Simulation summary

| compound | system | theory | remark | Cu 2p3/2 XPS peak position on a Fermi-referenced binding-energy scale calibrated with one measured line [eV] | Cu 2p3/2 relative binding energy (substrate line set to zero) [eV] | Cu 2p3/2 core-level shift excluding final-state screening, relative to the same line of the substrate [eV] | final-state relaxation term in BE(Cu 2p3/2) − BE(substrate Cu 2p3/2) [eV] |
|---|---|---|---|---|---|---|---|
| bare Cu(100) surface | surface Cu atom (bonded to 8 Cu, and to C of the adsorbate; 0.1 Å above the adsorbate-free surface's top heavy atom) beside intact adsorbed pyridine, adsorbed at a surface density of 0.99 × 10¹⁴ per cm² | r²SCAN ΔSCF on r²SCAN+rVV10 geometries | its lab check passed, but had no case like this | 932.79 | -0.02 | -0.15 | 0.13 |